{"compound": "W4Mo5(110) surface", "space_group": "I4/mmm, tetragonal", "system": "6.7 Å film", "method": "r2SCAN", "D(E) averaged from about 0.2 eV below to about 0.2 eV above EF [states/eV per atom]": 0.818}